β-silicon carbide by non-SCC DFTB (tight binding) => E − E(R3m) -5.72 meV/atom